A neutral magnesium antisite on the gallium site (MgGa) (site 1 of 2) in magnesium gallium hafnium oxide MgGa2HfO6 in R3, No. 146 (40-atom simulation cell, with respect to the elemental phases) was studied in r2SCAN meta-GGA, where its ΔEf equals 0.4 eV.

Within r2SCAN meta-GGA, a neutral molybdenum vacancy (VMo) in Mo6IrCu intermetallic in Pm-3, No. 200 (32-atom simulation cell, with respect to the elemental phases) is found to have a ΔEf of 2.4 eV.